Within r2SCAN+rVV10, Ra3Nb2S7 (#139) is found to have a NN Nb–S separation of 2.43 Å and a NN Ra–S separation of 3.20 Å. RbMnPO4 (P21) was studied in r2SCAN+U, where its NN P–O separation equals 1.53 Å, its NN Mn–O separation equals 2.03 Å and its NN Rb–O separation equals 2.76 Å. K3PaU2O9 (P-3m1) was studied in r²SCAN, where its NN U–O separation equals 2.15 Å, its NN Pa–O separation equals 2.17 Å and its NN K–O separation equals 3.04 Å. Ni12Ga3Ge (#123) was studied in r²SCAN, where its NN Ni–Ga separation equals 2.50 Å, its NN Ni–Ge separation equals 2.50 Å and its smallest nickel–nickel separation d_min equals 2.50 Å. La4PtIn (F-43m) was studied in r²SCAN, where its NN La–Pt separation equals 3.00 Å, its smallest indium–indium separation d_min equals 3.24 Å and its NN La–In separation equals 3.49 Å. K3Th2NpN6 (#12) was studied in r²SCAN, where its NN Np–N separation equals 2.15 Å, its NN Th–N separation equals 2.45 Å and its NN K–N separation equals 2.90 Å. Rb2Se2S (#36) was studied in r2SCAN+rVV10, where its NN Se–S separation equals 2.25 Å and its NN Rb–S separation equals 3.30 Å. PdAu6Al2 (#12) was studied in r²SCAN, where its NN Au–Al separation equals 2.68 Å and its NN Pd–Al separation equals 2.70 Å. Within r2SCAN+U+rVV10, WOI3 (#136) is found to have a NN W–O separation of 1.89 Å and a NN W–I separation of 2.68 Å. C6H5F3N2OS (#62) was studied in r2SCAN+rVV10, where its NN C–S separation equals 1.67 Å. Y4Ga5Si2 (#10) was studied in r²SCAN, where its smallest silicon–silicon separation d_min equals 2.32 Å, its NN Ga–Si separation equals 2.44 Å, its smallest gallium–gallium separation d_min equals 2.57 Å, its NN Y–Si separation equals 2.98 Å and its NN Y–Ga separation equals 3.00 Å. DyOsB2 (#62) was studied in r²SCAN, where its smallest boron–boron separation d_min equals 1.78 Å, its NN Os–B separation equals 2.23 Å and its NN Dy–B separation equals 2.61 Å. SrCrFeP2 (I-4m2) was studied in r²SCAN, where its NN Cr–P separation equals 2.36 Å, its NN Fe–P separation equals 2.36 Å and its NN Sr–P separation equals 3.26 Å. weberite Na2MnCrF7 was studied in r2SCAN+U, where its NN Cr–F separation equals 1.89 Å, its NN Mn–F separation equals 2.07 Å and its NN Na–F separation equals 2.15 Å. Within r²SCAN, K3Bi2V3O12 (#15) is found to have a NN V–O separation of 1.67 Å, a NN Bi–O separation of 2.19 Å and a NN K–O separation of 2.68 Å. Within r2SCAN+rVV10, K3ScTe3 (#12) is found to have a NN Sc–Te separation of 2.72 Å, a smallest potassium–potassium separation d_min of 3.29 Å and a NN K–Te separation of 3.32 Å.